Computed values

- Cs3RbTeSSe4 [Cm]: HSE06 energy of mixing from Rb4TeSSe4 and Cs4TeSSe4 in the Cm structure 6.787 meV/atom